DFT (r2SCAN) predicts that NaEuAlH6 (sodium europium aluminum hydride) (space group F-43m) has a nearest neighbours (Al–H) of 1.73 Å, a nearest neighbours (Eu–H) of 2.58 Å and a nearest neighbours (Na–H) of 2.58 Å.